DFT results

compound; symmetry; case; functional; remark; result
zincblende cuprous chloride(110); F-43m, cubic; 13.4 Å thick film; PET-MAD-S 1.6 (machine-learned potential); doubtful: the cells may differ in a second way, such as a distortion that only some of them made, so their differences needn't come from the stated change; γ_surf -0.02 J/m²
TiMo; Cmmm; (010) surface, 11.5 Å film; WC; -; electronic density of states near the Fermi level (within about 0.2 eV) 1.109 states/eV per atom
orthorhombic dilithium cuprate(010); Immm, orthorhombic; 3.7 Å thick film; PBE; -; electronic density of states near the Fermi level (within about 0.2 eV) 0.689 states/eV per atom
WSeTe; -; P substituting for Se (PSe) in a sheet, sublattice concentration 1/12; r2SCAN; doubtful; ionisation energy 5.41 eV